DFT results

When the reaction [C4H11N]* + HfCl4 → [C4H11N]·HfCl4 at a full inhibitor layer of butylamine (bound by BuNH2 → C4H11N*; 1.7 per nm²), less one molecule per cell, on a-Si3N4 with 4.3 NH2/nm² and 4.3 NH/nm² (1.16 nm² cell) is calculated with optB88-vdW//r2SCAN+rVV10 (remark: not checked against measurements; its edge-sharing tetrahedra may be unusually reactive; one patch of a glass that a learned potential made; the reference layer relaxed to a lower form; the slab has a lower form), the transition-state energy (relative to the separated reactants) is -0.43 eV, the activation barrier (from the adsorbed state) is 2.26 eV, the reaction energy (from the separated reactants to the adsorbed products) is -0.60 eV and the reaction energy (from the separated reactants to the separated products) is 0.73 eV.

When the reaction Si-O + HCl → Si-Cl + H-O of one molecule with one Si-O bond in SiO2 with an amorphous structure (mean over 3 typical bonds) is calculated with PBE0-D3(BJ) on r2SCAN+rVV10 geometries (remark: barely checked against measurements; a learned potential made the glass; probably about 0.2 eV too low, to judge by coupled cluster on molecules; at some sites the attacked bond doesn't fully break), the transition-state energy (relative to the free gas and the empty glass) is 1.60 eV and the activation barrier (from the molecule's lowest state beside the bond) is 1.84 eV.